Computed values

C15 ZrV₂ [Fd3̄m, no. 227] (at the lattice parameters of ZrMo₂) was studied in r²SCAN, where its density of states N(E) averaged over approximately E_F ± 0.2 eV equals 2.718 states/eV per atom, its intraband plasma frequency ω_p (isotropic average) equals 3.363 eV and its ρ_0λ averaged over transport directions equals 8.341 10⁻¹⁶ Ω m².
D022 TiAl3 [I4/mmm] was studied in vdW-DF-cx, where its density of states N(E) averaged over approximately E_F ± 0.2 eV equals 0.430 states/eV per atom and its average Fermi velocity equals 4.730 10⁵ m/s.
Within GGA-PBE, hexagonal YGa₂ [P6/mmm, no. 191] is found to have a density of states N(E) averaged over approximately E_F ± 0.2 eV of 0.411 states/eV per atom and an average Fermi velocity of 6.403 10⁵ m/s.
Within LDA, TiVC2 [R-3m] is found to have a density of states N(E) averaged over approximately E_F ± 0.2 eV of 0.418 states/eV per atom and an average Fermi velocity of 4.080 10⁵ m/s.